* NpIn₂Cl₃F₃ (Amm2, orthorhombic): r2SCAN meta-GGA hole density of states mass 0.52 m_e, effective density of valence states at 300 K 9.3e+18 per cm³, distance to the next valence band of its spin 1.04 eV, distance to the valence top of the other spin 0.13 eV
* AgPbICl2 (P21/m): r2SCAN+rVV10 hole density of states mass 1.9 m_e, effective density of valence states at 300 K 6.5e+19 per cm³, distance to the next valence band 0.30 eV
* KS₆Br (P-1, triclinic): r2SCAN+rVV10 hole density of states mass 3.2 m_e, effective density of valence states at 300 K 1.5e+20 per cm³, distance to the next valence band 0.05 eV
* PaPdLiS₃ (Cmcm, orthorhombic): r2SCAN+rVV10 hole density of states mass 2.9 m_e, effective density of valence states at 300 K 1.3e+20 per cm³, distance to the next valence band 0.05 eV
* C₆H₂₈As₄N₂O₂₀Zn₄ (P-1, triclinic): r2SCAN+rVV10 hole density of states mass 13 m_e, effective density of valence states at 300 K 1.1e+21 per cm³, distance to the next valence band 0.00 eV
* MnMgSb₂S₄Br₂ (C2/m, monoclinic): r2SCAN+rVV10 hole density of states mass 3.9 m_e, effective density of valence states at 300 K 1.9e+20 per cm³, distance to the next valence band of its spin 0.09 eV
* Sn3TeSeS (P21/m): r2SCAN+rVV10 hole density of states mass 0.62 m_e, effective density of valence states at 300 K 1.2e+19 per cm³, distance to the next valence band 0.09 eV
* MnCu₅Br₁₂ (C2/m, monoclinic): r2SCAN+U+rVV10 hole density of states mass 6.6 m_e, effective density of valence states at 300 K 4.3e+20 per cm³, distance to the next valence band of its spin 0.01 eV
* TbTeI (Pmmn, orthorhombic): r2SCAN+rVV10 hole density of states mass 1.1 m_e, effective density of valence states at 300 K 3e+19 per cm³, distance to the next valence band 0.11 eV
* AgSeCl₄ (C2/c, monoclinic): r2SCAN+rVV10 hole density of states mass 3.5 m_e, effective density of valence states at 300 K 1.6e+20 per cm³, distance to the next valence band of its spin 0.52 eV
* In₂CdI₂Cl₂ (C2/m, monoclinic): r2SCAN+rVV10 hole density of states mass 5.8 m_e, effective density of valence states at 300 K 3.5e+20 per cm³, distance to the next valence band 0.04 eV
* TcCuO₄Br (P-1, triclinic): r2SCAN meta-GGA hole density of states mass 8.7 m_e, effective density of valence states at 300 K 6.5e+20 per cm³, distance to the next valence band of its spin 0.00 eV
* Cd₃AgCl₈ (C2/m, monoclinic): r2SCAN+rVV10 hole density of states mass 2.9 m_e, effective density of valence states at 300 K 1.3e+20 per cm³, distance to the next valence band of its spin 0.19 eV
* MnS₂ (Pmn2₁, orthorhombic): r2SCAN+rVV10 hole density of states mass 1.0 m_e, effective density of valence states at 300 K 2.7e+19 per cm³, distance to the next valence band of its spin 0.00 eV
* ZnLiBr₃ (P2₁/m, monoclinic): r2SCAN+rVV10 hole density of states mass 4.2 m_e, effective density of valence states at 300 K 2.1e+20 per cm³, distance to the next valence band 0.01 eV
* KLiPbS2 (C2/m): r2SCAN+rVV10 hole density of states mass 5.4 m_e, effective density of valence states at 300 K 3.2e+20 per cm³, distance to the next valence band 0.11 eV